Au<sub>2</sub>CaMn (Fm-3m, No. 225); TM; volume: 19.3 Å³ per atom
CdHg2Se3 (F222); DFT-PBEsol; energy of formation: -0.07 eV per atom